DFT results

* pristine Ru(0001), C atom (in C14H17Ru; bonded to 2 H and 2 C; one of 2 alike) of the adsorbed product of the step Ru(EtCp)2 → C14H17Ru* + H* (Ru(EtCp)2 dissociates at a C-H bond of an ethyl's CH3), coverage 0.99 per nm²: r2SCAN on r2SCAN+rVV10 geometries (remark: the product may have lower forms; the hole is probably overscreened in this small cell; a charge-transfer final state, so the main line may lie higher) Bader charge of C (with the core hole, counting its charge) -1.08 e, adsorbate's gain of Bader electrons with the core hole (which overstates the charge transfer) 0.64
* hydroxylated monoclinic HfO2(-111), with 2.3 terminal OH and 2.3 bridging OH per nm², C atom (in C8H11O2Si; bonded to H and 2 C; one of 5 alike) of the adsorbed product of the step O-H* + SiPh(OMe)3 → O-SiPh(OMe)2* + MeOH, coverage 0.76 per nm²: r2SCAN on r2SCAN+rVV10 geometries (remark: the product may have lower forms) Bader charge of C (ground state) 0.04 e, Bader charge of C (with the core hole, counting its charge) -1.24 e, adsorbate's gain of Bader electrons with the core hole (which overstates the charge transfer) 0.11, range of the initial-state C 1s shifts over the like atoms (highest less lowest) 0.12 eV
* amorphous SiO2 with 4.1 Si-CH3 per nm², C atom (bonded to 3 H and N; one of 2 alike) of intact adsorbed 1,3-dimethylimidazol-2-ylidene, coverage 0.69 per nm²: r2SCAN on r2SCAN+rVV10 geometries (remark: one small patch, and a learned potential made the glass) Bader charge of C (ground state) 0.30 e, Bader charge of C (with the core hole, counting its charge) -0.75 e, adsorbate's gain of Bader electrons with the core hole (which overstates the charge transfer) 0.12, range of the initial-state C 1s shifts over the like atoms (highest less lowest) 0.21 eV
* bare Si(100) in the p(2×2) buckled-dimer reconstruction, C atom (bonded to 3 H and C; C-C 1.51 Å) of intact adsorbed GaEt3, coverage 0.85 per nm²: r2SCAN on r2SCAN+rVV10 geometries (remark: at best metastable, as a reacted form is lower) Bader charge of C (ground state) 0.03 e, Bader charge of C (with the core hole, counting its charge) -1.07 e, adsorbate's gain of Bader electrons with the core hole (which overstates the charge transfer) 0.23